{"compound": "RhPt", "space_group": "R3̄m, no. 166", "method": "PBEsol+SOC", "D(E) averaged from about 0.2 eV below to about 0.2 eV above EF [states/eV per atom]": 1.594}